First-principles data

r2SCAN meta-GGA gives Cr2 Pd9 Ti1 (P4/mmm) a volume of 14.8 Å³/atom.
DFT-LDA predicts that Hg1 Pb5 Se3 Te3 (P3m1) has a computed band gap of 0.40 eV.
HSE06+D3 predicts that C1 Se2 (R-3c) (at 1 GPa) has a computed smallest direct gap of 3.006 eV.
rVV10 gives C₄H₂N₂Se₄ (P2₁/c) (at 4.5 GPa) a density of 3.944 g/cm³, a mean distance to the nearest neighbour of 1.421 Å and a mean distance from the Se site to its first shell of neighbours of 1.862 Å.
r2SCAN meta-GGA predicts that Al1 In5 N7 Y1 (R3m) (+1% biaxial strain in the (0001) plane) has a strain normal to the (0001) plane of -0.499 %.
GFN1-xTB (tight binding) predicts that wurtzite GaP (P6₃mc) (+3% shear strain between [1-100] and [0001]) has an energy relative to the unstrained cell of 2.023 meV/atom and a shear stress of 0.965 GPa.
rev-vdW-DF2 gives Ge2 Mg2 Se3 Te3 (Cm) an energy of formation of -0.40 eV/atom.
PBEsol+SOC gives Ca1 Cr1 Rh2 (P4/mmm) (at 12 GPa) a density of states within about 0.2 eV of the Fermi level of 0.801 states/eV per atom, a largest spin moment on one atom of 1.679 μB and a largest orbital moment on one atom, in size of 0.025 μB.
PBEsol+SOC gives Mn1 O6 Sr1 Te1 (P312) a computed band gap of 1.10 eV.
DFT (PBEsol) predicts that Be1 Hg4 Se5 (I-4) (-1.6% biaxial strain in the (100) plane) has an energy relative to the unstrained cell of 2.533 meV/atom and a mean in-plane stress, positive in tension of -0.984 GPa.
optB88-vdW gives HfZr3P4 (P-6m2) (remark: doubtful: it includes the strain energy of another functional's geometry) an energy relative to the P3m1 order of -0.005 meV/atom.
MACE-MPA-0 (machine-learned potential) predicts that Al1 Be1 Ir1 Zr1 (F-43m) has a bulk modulus of 180 GPa.
DFT (PBEsol) predicts that As1 K1 Mn1 (P4/nmm) (at 4.5 GPa) has a bulk modulus of 49 GPa.
r2SCAN meta-GGA predicts that Ca2 O8 Sn1 Ti2 (C2/m) has a hole mass (harmonic mean over directions) of 2.514 m_e.
DFT (PBEsol) predicts that Na1 O6 Sb1 Sc2 (R3) (remark: without LO-TO splitting) has a top optical phonon of 672 cm-1.
WC gives Cd2 Hg1 S4 Zn1 (P1) a hole mass (harmonic mean over directions) of 0.309 m_e and an energy relative to the Pm order with 62% unlike pairs of -2.553 meV/atom.